{"formula": "corundum (alumina)", "case": "defect pair of substitutional Cl on the O site and substitutional N on the O site, charge +2", "xc": "r2SCAN", "Bader charge on a single Al atom at 2.7 Å from the defect centre [e]": 2.50, "Bader charge on a single Al atom at 2.8 Å from the defect centre [e]": 2.49, "Bader charge on a single O atom at 3.0 Å from the defect centre [e]": -1.67, "Bader charge on a single O atom at 3.1 Å from the defect centre [e]": -1.68, "average net Bader charge of 2 oxygen atoms at a distance of 3.2 Å from the defect centre [e]": -1.67, "Bader charge on a single O atom at 3.3 Å from the defect centre [e]": -1.67}
{"formula": "wurtzite aluminum nitride", "sg": "No. 186", "case": "substitutional Ti on the Al site, charge +1, atom: Al with 4 N at 1.88 to 1.92 Å, 3.1 Å from the defect", "xc": "r2SCAN", "QTAIM atomic charge of Al in the ground state [e]": 2.40, "defect-induced change in the Bader charge on aluminum [e]": 0.00}